{"formula": "antipolar o-Hf₀.₅Zr₀.₅O₂ (011) film (Pbca, freestanding, 8 cation layers thick)", "case": "indexed on a 10.0 × 5.2 × 5.1 Å cell, Hf and Zr in alternate planes, with 3 H2O taken up on each face per 73 Å² cell", "xc": "r2SCAN on r2SCAN+rVV10 geometries", "remark": "the same calculation in r2SCAN+rVV10 missed its lab check", "γ_surf (mean of both faces, relative to the crystal and free H2O at 0 K) [J/m2]": 0.5, "E_ads per H₂O on the clean slab (negative if exothermic) [eV]": -1.955}
{"formula": "free-standing rutile (P42/mnm) GeO₂(100) slab with 6 cation layers", "case": "2×2 cell, with 3 H2O taken up on each face per 51 Å² cell", "xc": "LDA on r2SCAN+rVV10 geometries", "remark": "the same calculation in r2SCAN+rVV10 missed its lab check", "γ_surf (mean of both faces, relative to the crystal and free H2O at 0 K) [J/m2]": -0.2, "E_ads per H₂O on the clean slab (negative if exothermic) [eV]": -1.636}